Simulation summary

Calculations on the etch step (*Si)2SiBr2 + F2(g) → (*Si)SiBr2F + *SiF (F2 breaking the Si-Si back bond; once the site has reacted with 1 Br2) on Si(100)-(2×1), with one Br on each dimer atom (1.18 nm² cell) with r2SCAN+rVV10 (remark: includes the strain of a crowded layer; one ligand starts as a bridge to another atom; other bonds change too) yield a shorter of the two new Si-F bond lengths in the product of 1.61 Å and a length of the longer of the two newly formed Si-F bonds in the product of 1.64 Å.